Task: estimate the optB88-vdW//rev-vdW-DF2 result for Ir(CH2CHCH2)3 adsorbed on the Ir(111) surface precovered with 7.4 × 10^14 O atoms/cm² (slab cell with a surface area of 1.61 nm²) (remark: the same calculation in rev-vdW-DF2 missed its lab check on clean surfaces; it binds differently on the clean surface).
Answer: adsorption energy difference from the bare surface (positive if weaker) -0.05 eV

Task: estimate the optB88-vdW//rev-vdW-DF2 result for Rh(C2H4)2(2,4-pentanedionate) adsorbed on Rh(111) with a precoverage of 5.1 C2H5 per nm² (1.57 nm² cell, acac: acetylacetonate) (remark: the same calculation in rev-vdW-DF2 missed its lab check on clean surfaces; it may split as it lands; it binds differently on the clean surface).
Answer: adsorption energy difference from the bare surface (positive if weaker) 1.52 eV

Q: What does r2SCAN+rVV10//rev-vdW-DF2 give for SiH3CH3 adsorbed on Si-terminated IrSi(011) (axes b < a < c) precovered with 2.5 CH2CHCH2 per nm² (slab cell with a surface area of 1.57 nm²) (remark: the same calculation in rev-vdW-DF2 missed its lab check on clean surfaces; it may split as it lands)?
A: The adsorption energy difference from the bare surface (positive if weaker) is 0.18 eV.

Q: What does optB88-vdW//rev-vdW-DF2 give for Si atom on Ni-terminated δ-Ni2Si(100) with axes b < a < c and a SiCl precoverage of 3.8 nm⁻² (slab cell with a surface area of 1.05 nm²) (remark: the same calculation in rev-vdW-DF2 missed its lab check on clean surfaces; the surface itself rearranges)?
A: The adsorption energy difference from the bare surface (positive if weaker) is -0.05 eV.